Simulation summary

Within r2SCAN+rVV10, ordered In0.5Al0.5Sb (101) in I-42d is found to have an E_surf of 0.75 J/m^2. W2ReGa (001) in P4/nmm was studied in DFT (r2SCAN), where its E_surf equals 1.63 J/m^2. ordered In0.5Ga0.5N (120) in Pmc21 was studied in r2SCAN+rVV10, where its E_surf equals 1.86 J/m^2. zinc titanium nitride (110) in Cm was studied in r2SCAN+rVV10 (remark: may be polar), where its E_surf equals 1.55 J/m^2. Within DFT (r2SCAN), Ga27As25N2 (101) in P1 (remark: may be polar) is found to have an E_surf of 0.85 J/m^2. Within DFT (r2SCAN), the (110) surface of RbCuAu4 in Cmmm is found to have an E_surf of 0.66 J/m^2. The (010) surface of Pd5Tl3 in Pbcm was studied in DFT (r2SCAN) (remark: perhaps lowered by a distortion), where its E_surf equals 0.93 J/m^2. Within DFT (r2SCAN), Li4Cu6Mg2As4S13 (211) in I-42m (remark: may be polar) is found to have an E_surf of 0.53 J/m^2. The (001) surface of Cs2SrCaI6 in P21/c was studied in DFT (r2SCAN), where its E_surf equals 0.17 J/m^2. Ta4MoFe (103) in P4/mmm was studied in DFT (r2SCAN), where its E_surf equals 2.73 J/m^2. Rb2CdO2 (101) in Pbcn was studied in r2SCAN+rVV10 (remark: perhaps lowered by a distortion), where its E_surf equals 0.58 J/m^2. Within DFT (r2SCAN), Mn5As3 (051) in Imm2 is found to have an E_surf of 0.71 J/m^2. ScPd7 (100) in Cmmm was studied in DFT (r2SCAN), where its E_surf equals 1.59 J/m^2. Within DFT (PBEsol), TiTaN3 (102) in Cmcm is found to have an E_surf of 1.38 J/m^2. ordered ZnSn0.5Si0.5As2 (121) in I-4 was studied in DFT (r2SCAN), where its E_surf equals 0.75 J/m^2. Within r2SCAN+rVV10, NaAgSnTe2 (001) in P4/nmm is found to have an E_surf of 0.26 J/m^2.